Calculated properties

InGaZnO4 with an amorphous structure, H atom (neighbours In at 1.79 Å (which has 4 O), Zn at 1.99 Å (4 O); nearest O at 2.77 and 2.79 Å) at interstitial H (charge -1; as H on metal; nearest metals In at 1.8 Å, Zn at 2.0 Å, Ga at 2.9 Å, Ga at 3.0 Å and Ga at 3.2 Å) | HSE06 on r²SCAN geometries (remark: such values missed their lab check, which had only other elements; a learned potential made the glass; usually not the lowest form at this charge; includes a lasting rearrangement of the glass) | NQCC C_Q for ²H 0.062 MHz | electric-field-gradient (EFG) asymmetry η 0.09
alpha-alumina in R-3c, no. 167, lead incorporated on the aluminum sublattice, charge +1 | DFT (r2SCAN) | Pb self-force constant along the softest principal axis 25.3 eV/Å² | Pb self-force constant in the principal direction of intermediate stiffness 37.2 eV/Å² | largest eigenvalue of the on-site force-constant matrix of Pb 37.2 eV/Å²
wurtzite-structure GaN containing 8.33 at.% zinc and 8.33 at.% zirconium relative to total cations, (0001) film at -2% biaxial strain, one quasi-random Ga40Zn4Zr4N48 cell | DFT-PBEsol (remark: not checked against measurements) | a 3.162 Å | c 5.270 Å
Al in place of Ti at the 180° domain wall on (100) in tetragonal PbTiO3, with a and b clamped to SrTiO3, charge -1, defect at (0.5, 0.5, 0.5) of the non-polar parent's cell, one defect per 65 Å² of wall, wall moving held flat | PBEsol on r²SCAN+rVV10 geometries (remark: not checked against measurements) | intrinsic domain-wall motion barrier (no defect) for the same wall area 0.317 eV
silicon, carbon at a substitutional site paired with copper at an interstitial site, net spin 0 μB at charge +1 and 1 μB at charge 0 | DD-r²SCAN (remark: one charge is never the lowest (negative U); the pair isn't bound at some charges) | generalized coordinate change ΔQ, charge states +1/0 0.50 amu^½ Å | max. atomic displacement, +1/0 0.04 Å
gas-phase ligand exchange between MoF6 and AlCl3 to form MoClF5 and AlCl2F | PBE0-D3(BJ)//ωB97X-D3(BJ) (remark: not checked against measurements) | ΔrH(298 K) 4.6 kJ/mol
gas-phase reaction SiPh(OMe)3 + HF → SiF(OMe)3 + C6H6 | PBE0-D3(BJ) | imaginary frequency of the transition state (absolute value) 805 1/cm | d(F-H) of the breaking bond in the transition state 1.214 Å | d(Si-C) of the breaking bond in the transition state 2.049 Å | RTS(C-H) for bond formation 1.304 Å | RTS(Si-F) for bond formation 1.976 Å
N on O's site with added F near the interface of amorphous SiO2 on amorphous InGaZnO4 (model 2), 1.5 Å into the amorphous InGaZnO4 from interface 1 | DFT (r2SCAN) (remark: one site in one model; the glass itself may hold the carrier; includes a wider rearrangement of the stack; an unsure charge correction; the same calculation in HSE06 missed its lab check) | Et − Ev (+3/+2), a-InGaZnO4 0.03 eV
CH3F adsorbed on Ru(0001) | rev-vdW-DF2 (remark: this method missed its lab check on binding energies) | harmonic-oscillator adsorption free energy at 10 Pa, 200 °C 0.74 eV | harmonic-oscillator adsorption free energy at 10 Pa, 300 °C 0.94 eV | harmonic-oscillator adsorption free energy at 10 Pa, 400 °C 1.14 eV
germanium, divacancy (V2), at the measured lattice, charge -3, spin 1/2, about C1 symmetry, nucleus: Ge with 3 Ge at 2.49 to 2.53 Å, 4.29 Å from the atom with the most spin | r²SCAN on HSE06 geometries (remark: probably depends on the cell's size; sensitive to the k-mesh) | net spin within the atom's Voronoi cell -0.009 electrons
quartz (silica) in P3_221, no. 154, nitrogen incorporated on the oxygen sublattice paired with copper at an interstitial site, charge +1, spin 1/2, about C1 symmetry, nucleus: Cu with 1 N at 1.82 Å and 3 O at 1.93 to 2.31 Å, part of the defect and with the most spin | DD-PBE0 on HSE06 geometries (remark: not checked against measurements) | ⁶³Cu quadrupole coupling constant CQ -78.1 MHz
cubic cobalt monosilicide in P2_13, no. 198, off-center H on Co's site | r²SCAN + defect scattering theory (remark: not checked against measurements; only the initial slope, as a whole at.% may add far less; may not be converged with the cell's size) | residual resistivity per atomic percent in the dilute limit 338 μΩ cm per at.%
indium nitride, tungsten incorporated on the indium sublattice | DD-RSH-CAM (remark: a further charge may be stable; this method missed its lab check) | highest stable charge q 3 e | lower limit of the stable charge states 0.00 e
a-InGaZnO (In:Ga:Zn = 4:1:1), interstitial H (charge 0; as H on metal; nearest metals Zn at 1.7 Å, In at 2.7 Å, In at 2.7 Å, In at 2.8 Å and In at 3.0 Å) | LAK on r²SCAN geometries (remark: not checked against measurements; a learned potential made the glass; this form is never the stable one in HSE06) | root-mean-square width of the entire electron spin resonance spectrum arising from indium, gallium and hydrogen hyperfine interactions 18.3 mT | RMS field spread σB of the whole In, Ga and H EPR hyperfine pattern about its center of gravity (largest single-nucleus contribution excluded) 10.7 mT | participation ratio P of the spin distribution (~170-atom cell, whole cell = 1) 0.027
cubic Lu4Ru7Ge6 in Im-3m, no. 229, r2SCAN structure | r²SCAN+SOC + Boltzmann transport with a constant mean free path (remark: the same calculation in r2SCAN missed its lab check; the mean Hall coefficient's sign depends on the scattering that is assumed) | initial slope dρ_H/dB of the ordinary Hall resistivity at 295 K (negative if electron-like) 1.33 ×10⁻¹⁰ m³/C
Rh(C2H4)2Cp adsorbed on Rh(111) | detailed balance with unit sticking on rev-vdW-DF2 (remark: this method missed its lab check on binding energies) | log10 of the thermal desorption rate constant k_des in s⁻¹ at 200 °C 2.7 | log10 of the thermal desorption rate constant k_des in s⁻¹ at 300 °C 5.2 | log10 of the thermal desorption rate constant k_des in s⁻¹ at 400 °C 7.0